Ti6Bi2N, (0001) film, about 14 Å thick (on the ordered crystal's own axes) by r2SCAN -> electronic density of states near the Fermi level (within about 0.2 eV) 1.097 states/eV per atom
La2ZnVO6 (space group R-3) by AM05 -> largest single-site spin moment (m_max) 0.904 Bohr magnetons
Ag₆InGa₈ (space group R-3, #148), neutral missing Ga atom (VGa) (9-fold site), 30-atom cell by PBEsol -> electronic density of states near the Fermi level (within about 0.4 eV) 0.310 states/eV per atom
CaRuP, film, in (100) orientation,, about 12 Å thick (on the ordered crystal's own axes), with Mg for the outermost Ca by PBEsol -> work function 4.21 eV